Computed values

At the LDA level, a sheet of ScGeTe₃ [P2₁/m, no. 11] (2L) shows a DOS near E_F (about ±0.2 eV) of 0.420 states/eV per atom.
At the r2SCAN level, a (100) film of ZrRh2 (about 11 Å thick, with Ru for the outermost Rh) shows a DOS near E_F (about ±0.2 eV) of 0.806 states/eV per atom.